DFT results

amorphous InGaZnO4 of low density (4.75 g/cm³), Ga atom (bonded to 4 O at 1.85 to 1.88 Å) (the lower in coupling of 2 such), defect-free, quenched sample 6 by DFT (r2SCAN) (remark: such values missed their lab check; a learned potential made the glass) -> nuclear quadrupole coupling constant C_Q of ⁷¹Ga 9.9 MHz, asymmetry parameter η of the electric field gradient tensor 0.74